{"compound": "adsorbate-free Si(001)-2×1 with SB steps in the rebonded configuration", "system": "reaction AsH3(g) → AsH2* + H* (dissociative adsorption) at the two atoms of the upper terrace's last dimer (bare Si and bare Si), 4.73 nm² surface cell", "method": "RPBE//r²SCAN+rVV10", "remark": "not checked against measurements; the steps were kept buckled, though a level form with spins is lower in some methods", "reactant adsorption energy (negative if bound) [eV]": -0.36, "energy change on going from the separated reactants to the product [eV]": -1.83}
{"compound": "OH-terminated SiO2(101) (α-cristobalite, single silanols, 4.9 OH nm⁻²)", "system": "etch step (*O)2TiF2 + HF(g) → (*O)TiF3 + *OH (HF breaking the Ti-O back bond; once the site has reacted with 1 HF; Ti in place of the reacting Si atom; the site also has a dative bond to *OH), 1.63 nm² surface cell", "method": "r²SCAN+rVV10", "remark": "not checked against measurements", "E_ads of the reactant (negative if bound) [eV]": -0.72, "E_rxn (product minus isolated reactants) [eV]": -0.49}